cubic indium oxide, magnesium interstitial, q = +2, defect density 1×10²⁰ cm⁻³, without phonon-carrier scattering; PBEsol (partly with r2SCAN force constants) + T-matrix and Boltzmann transport (remark: the same calculation in r2SCAN missed its lab check on dopants that give free carriers; the defect's scattering is probably a little low); lattice thermal conductivity at 300 K (free paths limited by boundaries to 20 nm) 3.15 W/(m K); lattice thermal conductivity at 300 K (free paths limited by boundaries to 100 nm) 5.10 W/(m K); lattice thermal conductivity at 300 K (free paths limited by boundaries to 1000 nm) 8.61 W/(m K)
one Pd adatom on freestanding monolayer h-BN with a ring vacancy of six atoms; r2SCAN+rVV10 (remark: this method missed its lab check); binding energy (at its deepest site, against the free atom, positive if bound) 5.81 eV; energy relative to bulk Pd (at its deepest site) -1.37 eV; energy relative to an adatom on the pristine sheet (at its deepest site) -4.51 eV
amorphous Zn2SiO4, reaction Si-O + H2O → Si-OH + H-O of one molecule with one Si-O bond, mean over 3 typical bonds; PBE0-D3(BJ) on r2SCAN+rVV10 geometries (remark: barely checked against measurements; a learned potential made the glass; probably about 0.2 eV too low, to judge by coupled cluster on molecules; the search is unsure in glasses with a metal; at some sites the attacked bond doesn't fully break; includes the molecule's move from another atom, where it may react more easily); activation barrier (from the molecule's lowest state beside the bond) 1.42 eV
wurtzite AlN with Mg on 8.33% of the cation sites and Ti on 8.33% of the cation sites, (0001) film at +1% biaxial strain, one quasi-random Al40Mg4Ti4N48 cell; r2SCAN+rVV10 (remark: this method missed its lab check); optical permittivity perpendicular to c 4.61; optical permittivity along c 4.92
gaseous MoO2Cl(OiPr)⁻, doublet, anion of: chloro(isopropoxo)dioxomolybdenum; ωB97X-D3(BJ); shortest Mo-O distance (center to ligand) 1.709 Å; longest Mo-O distance (center to ligand) 1.946 Å; Mo-Cl distance 2.378 Å; smallest Cl-Mo-O angle 92 degrees; largest Cl-Mo-O angle 113 degrees; smallest O-Mo-O angle 109 degrees
α-quartz silica, oxygen-site vacancy next to a tin substitutional on silicon, charge +1, spin 1/2, about C1 symmetry, nucleus: O with 1 Si at 1.60 Å and 1 Sn at 1.93 Å, 1.93 Å from the atom with the most spin; DD-PBE0 on HSE06 geometries (remark: this charge is never the stable one); isotropic ¹⁷O hyperfine coupling a -66.7 MHz; axial ¹⁷O hyperfine coupling b (A∥ = a + 2b) -10.9 MHz; quadrupole coupling eQVzz/h of ¹⁷O -5.88 MHz; net spin on the atom (in its Voronoi cell) 0.064 electrons
gas-phase reaction CH3CH(CH3)NH2 → CH3CHCH2 + NH3; optB88-vdW//PBE0-D3(BJ) (remark: not checked against measurements); reaction enthalpy at 298 K 57.6 kJ/mol
reaction Al(EtCp)Cl2* → Al(EtCp)Cl* + Cl* on Al/Ni-terminated NiAl(110); RPBE//rev-vdW-DF2 (remark: this method puts whole depositions too far uphill); reaction energy (each species adsorbed separately) 0.20 eV
gas-phase silylation Cu(hfac)(vtms) + SiH4 → Cu(SiH3)(vtms) + Hhfac, Hhfac: hexafluoroacetylacetone (enol), hfac: hexafluoroacetylacetonate, vtms: vinyltrimethylsilane, SiC5H12; PW6B95-D3(BJ)//ωB97X-D3(BJ) (remark: not checked against measurements); reaction enthalpy at 298 K 140.6 kJ/mol
reaction cod* + O* → cyclo[CCH2CH2CHCHCH2CH2CH]* + OH* on Rh(211), cod: 1,5-cyclooctadiene; harmonic transition-state theory on optB88-vdW//rev-vdW-DF2 (remark: the same calculation in rev-vdW-DF2 missed its lab check on barriers); log10 of the forward rate constant in s⁻¹ (200 °C, per site at unit coverages) 1.9; log10 of the forward rate constant in s⁻¹ (300 °C, per site at unit coverages) 3.8; log10 of the forward rate constant in s⁻¹ (400 °C, per site at unit coverages) 5.2; log10 of the backward rate constant in s⁻¹ (300 °C, per site at unit coverages) 1.7
third transition state for cleavage of the Si–Ge bond in the SiGe cluster model Si(GeH3)2F-GeH3 by OH⁻ in aqueous solution, 3 further explicit waters, etchant at 1 mol/L, associative path; at this point: H transfer; B3LYP-D4/C-PCM; Si-Ge distance (bond to the leaving group) 4.089 Å; magnitude of the imaginary frequency 1210 cm-1
hydrogenated amorphous silicon carbonitride (a-SiCN:H, 39 at.% H, Si36N22C28H54 cell), one CO2 molecule, bottleneck geometry for a single cell: centre to nearest atom of the empty glass 2.18 Å, shortest guest–glass separation O···H 2.37 Å; r2SCAN+rVV10 (remark: not checked against measurements; the glass is a bond-switching model; for the intact gas, which may also react with the glass; the top is approximate, as no saddle converged); barrier to permeation (highest point of the easiest path through the glass, relative to the free gas) -0.09 eV; barrier to diffusion (highest point of the easiest path through the glass, relative to the lowest site) 0.33 eV; zero-point correction to the barrier to permeation 0.02 eV
hydrogen-passivated Si0.5Ge0.5(100)-2×1 surface (one H on each dimer atom), C atom (in C4H9O; bonded to 2 H, O and C) of reacted butanal (turned into C4H9O (with H from the slab, on Si)), surface coverage 0.82 nm⁻²; r2SCAN ΔSCF on r2SCAN+rVV10 geometries (remark: one random arrangement of the alloy; other products may be lower); core-level C 1s binding energy (from the vacuum level of the adsorbate-free surface, calibrated to one measured line) 290.74 eV
CoAl(110) slab with Al/Co termination and an adsorbed layer of Al atoms, slab cell with a surface area of 0.91 nm²; RPBE//rev-vdW-DF2 (remark: not checked against measurements); mean formation energy per adsorbate (1.1 per nm², against Al(s)) -0.34 eV; mean formation energy per adsorbate (4.4 per nm², against Al(s)) -0.40 eV; mean formation energy per adsorbate (6.6 per nm², against Al(s)) -0.42 eV; mean formation energy per adsorbate (8.8 per nm², against Al(s)) -0.43 eV; mean formation energy per adsorbate (11.0 per nm², against Al(s)) -0.45 eV; mean formation energy per adsorbate (13.2 per nm², against Al(s)) -0.45 eV
the gas-phase dissociative ionization e⁻ + ZnEt(SMe) → Zn(SMe)⁺ + C2H5 + 2 e⁻; r2SCAN-D4//ωB97X-D3(BJ) (remark: not checked against measurements); thermochemical threshold energy at 0 K 10.51 eV
gaseous i-Si4H10, name: isotetrasilane; PBE0-D3(BJ)//ωB97X-D3(BJ); vertical ionization energy 9.67 eV; adiabatic ionization energy 8.83 eV